Simulation summary

[r2SCAN meta-GGA] SrAu4Sn12 (Im-3): states at the Fermi level = 0.35 per eV per atom
[r2SCAN meta-GGA] CaAuSn (Imm2, No. 44): colour CIELAB (L*) = 78, colour CIELAB (a*) = -1, colour CIELAB (b*) = 0.00, colour CIELAB (C*) = 1